When a Zn-on-Ga substitution (Zn_Ga) (site 2 of 8) in ordered GaP₀.₆₂₅As₀.₃₇₅ (No. 156) (sublattice concentration 1/24) is calculated with DFT-LDA (remark: doubtful: it includes the strain energy of another functional's geometry), the energy of substitution is 0.76 eV. When a Sn-on-Mg substitution (Sn_Mg) in MgAg₄Al₂ (No. 166) (sublattice concentration 1/4) is calculated with HSE06 hybrid DFT, the energy of substitution is 1.37 eV. We ran MACE-MPA-0 (machine-learned potential) on a S-on-Se substitution (S_Se) (next to 3 Cu and 1 Ge) in orthorhombic Cu₂GeSe₃ (sublattice concentration 1/15) and found that its energy of substitution is -0.17 eV. We ran MACE-MPA-0 (machine-learned potential) on a Zn-on-Al substitution (Zn_Al) in Co₂AlSi₂ (No. 164) (sublattice concentration 1/9) and found that its energy of substitution is 0.87 eV. We ran HSE06 hybrid DFT on an Al-on-Cd substitution (Al_Cd) in ordered RbMg₀.₅Cd₀.₅F₃ (No. 123) (sublattice concentration 1/4) (remark: doubtful: it includes the strain energy of another functional's geometry) and found that its energy of substitution is -2.04 eV. When a Mo-on-Ti substitution (Mo_Ti) in Ti₆Al₂O (No. 225) (sublattice concentration 1/24) is calculated with DFT-LDA (remark: doubtful: it includes the strain energy of another functional's geometry), the energy of substitution is 0.63 eV. When Bi substituting for S (next to 4 Ag and 2 Y) in CaYAgS3 (C2/m) (1 in 18) is calculated with PET-OMat-S+D3(BJ) (machine-learned potential), the energy of substitution is 2.70 eV. We ran optB88-vdW on a Ni-on-Ga substitution (Ni_Ga) in wurtz-stannite AgCd₂GaS₄ (sublattice concentration 1/4) (remark: doubtful: it includes the strain energy of another functional's geometry) and found that its energy of substitution is 2.20 eV. We ran r2SCAN+rVV10 on Ni substituting for Rh in La6RhCo (R-3) (1 in 4) (remark: doubtful: this method may have relaxed the cell to another structure than the given one) and found that its energy of substitution is 1.13 eV. When a Sn-on-Zn substitution (Sn_Zn) (6-fold site) in Y₂AuZn₅ (No. 11) (sublattice concentration 1/20) is calculated with HSE06 hybrid DFT, the energy of substitution is -0.30 eV. We ran DFT (PBEsol) on a Ga-on-Ta substitution (Ga_Ta) (site 2 of 2) in 4Hb-TaSe₂ (No. 194) (sublattice concentration 1/12) (remark: doubtful: it includes the strain energy of another functional's geometry) and found that its energy of substitution is 3.15 eV. We ran DFT (PBEsol) on a Mn-on-Al substitution (Mn_Al) (next to 1 C and 3 N) in Al₈C₃N₄ (No. 166) (sublattice concentration 1/24) and found that its energy of substitution is 2.76 eV. We ran rVV10 on a Hg-on-Ga substitution (Hg_Ga) in TiCoPdGa (No. 216) (sublattice concentration 1/8) (remark: doubtful: it includes the strain energy of another functional's geometry) and found that its energy of substitution is 1.39 eV. When a W-on-Ag substitution (W_Ag) in Ag₂CdGeS₄ (No. 31) (sublattice concentration 1/8) is calculated with r2SCAN+rVV10 (remark: doubtful: it includes the strain energy of another functional's geometry), the energy of substitution is 3.07 eV. We ran PET-OMat-S (machine-learned potential) on Au substituting for Cu in SrCu2O3 (Cmmm) (1 in 12) and found that its energy of substitution is 1.50 eV. When a Zn-on-As substitution (Zn_As) in Sr₅BiAs₂ (No. 69) (sublattice concentration 1/8) is calculated with DFT (PBEsol), the energy of substitution is 3.06 eV. We ran r2SCAN meta-GGA on W substituting for Si in In2Si2O7 (C2/m) (1 in 6) (remark: doubtful) and found that its energy of substitution is 5.23 eV. We ran DFT (PBEsol) on a Cd-on-Ag substitution (Cd_Ag) in Ti₈Co₃Ag (No. 123) (sublattice concentration 1/4) and found that its energy of substitution is -0.02 eV. When an I-on-S substitution (I_S) (site 3 of 6) in Bi₃InS₆ (No. 8) (sublattice concentration 1/18) is calculated with r2SCAN meta-GGA (remark: doubtful: it includes the strain energy of another functional's geometry), the energy of substitution is 0.67 eV. When a Pb-on-Si substitution (Pb_Si) in Zr₆FeSi₂ (No. 157) (sublattice concentration 1/6) is calculated with PET-OMat-S (machine-learned potential), the energy of substitution is 1.51 eV. We ran DFT (PBEsol) on an As-on-Se substitution (As_Se) (site 4 of 4) in ordered Cd₀.₃₇₅Zn₀.₆₂₅Se₀.₅Te₀.₅ (No. 160) (sublattice concentration 1/12) (remark: doubtful: it relaxed to a cell whose proportions differ from the given one's by over 8%) and found that its energy of substitution is 1.54 eV. We ran r2SCAN+rVV10 on O substituting for F in KFeFCl2 (P4/mmm) (1 in 6) and found that its energy of substitution is 1.50 eV. We ran rev-vdW-DF2 on I substituting for Te in HfTiSe3Te (P3m1) (1 in 4) (remark: doubtful: it includes the strain energy of another functional's geometry) and found that its energy of substitution is -0.46 eV. We ran r2SCAN+SOC on In substituting for Al in AuAl (Cmcm) (1 in 12) and found that its energy of substitution is 0.53 eV. When a C-on-B substitution (C_B) in Li₂B₂S₅ (No. 63) (sublattice concentration 1/8) is calculated with PBEsol+D3(BJ) (remark: doubtful: it includes the strain energy of another functional's geometry), the energy of substitution is 3.12 eV. We ran r2SCAN meta-GGA on an In-on-Ga substitution (In_Ga) in Au₂GaSn₂ (No. 36) (sublattice concentration 1/6) and found that its energy of substitution is 0.03 eV. When a Ta-on-Nb substitution (Ta_Nb) in NbMo₇ (No. 166) (sublattice concentration 1/4) is calculated with optB88-vdW (remark: doubtful: it includes the strain energy of another functional's geometry), the energy of substitution is -0.15 eV. When an O-on-N substitution (O_N) (site 1 of 4) in ordered Sc₀.₈₇₅Al₀.₁₂₅N (No. 47) (sublattice concentration 1/16) is calculated with DFT (PBEsol), the energy of substitution is -3.07 eV. We ran HSE06 hybrid DFT on Ga substituting for Cd (site 2 of 3) in Cd5HgO6 (C2/m) (1 in 15) (remark: doubtful: it includes the strain energy of another functional's geometry) and found that its energy of substitution is -1.47 eV. We ran PET-OMat-S (machine-learned potential) on a Sc-on-Bi substitution (Sc_Bi) (site 2 of 2) in GeBi₄Te₇ (No. 164) (sublattice concentration 1/12) (remark: doubtful: it includes the strain energy of another functional's geometry) and found that its energy of substitution is -2.42 eV. We ran r2SCAN meta-GGA on an Os-on-Ru substitution (Os_Ru) in Zr₂RuZn (No. 123) (sublattice concentration 1/8) and found that its energy of substitution is 0.07 eV. We ran DFT (PBEsol) on an As-on-Po substitution (As_Po) (6-fold site) in RaPo₃ (No. 127) (sublattice concentration 1/24) and found that its energy of substitution is 0.97 eV.